Calculated properties

compound & case & theory & remark & electron affinity [eV] \\
\hline
Bi4S3Te3 & sheet & GGA-PBE & doubtful & 4.27 \\
MoO3 & sheet & GGA-PBEsol & - & 6.82 \\
Pb2Sn2I7Br & sheet, +2% biaxial strain in its plane & GGA-PBE & doubtful & 4.19 \\
PbBi2Se4 & sheet & HSE06+D3(BJ) & - & 4.89 \\